First-principles data

formula, system, method, remark, shortest bond from adsorbate Si to surface Ru [Å], shortest bond from adsorbate H to surface Ru [Å], C-H bond length within the adsorbate [Å], C-Si bond length within the adsorbate [Å], longest Si-H bond length within the adsorbate [Å]
SiH2CH3 adsorbed on Ru/Si-terminated CsCl-type RuSi(110) precovered with 16.5 Ru per nm², A = 0.97 nm², rev-vdW-DF2, the program warned about an electronic state, 2.37, 1.68, 1.10, 1.88, 1.80